First-principles data

Ge1 Ta2(210) slab [Pnma, no. 62], Ge termination above Ta
functional: r²SCAN
scalar surface stress ½ Tr f (positive if tensile): 3.1 N/m

Ag3AsSe4 [I-42m], (001) surface, ending in half a plane of Ag over 2 Se
functional: r2SCAN+rVV10
scalar surface stress ½ Tr f (positive if tensile): 0.5 N/m

In12 Sc1 Y3(114) slab [P4/mmm, no. 123], In12 Sc1 Y3 termination above In12 Sc1 Y3
functional: r²SCAN
scalar surface stress ½ Tr f (positive if tensile): 2.0 N/m

Ag1 Cd2 Ga1 Te4(101) slab [I-42m, no. 121], half a plane of Ag termination above Te
functional: r2SCAN+rVV10
scalar surface stress ½ Tr f (positive if tensile): 0.0 N/m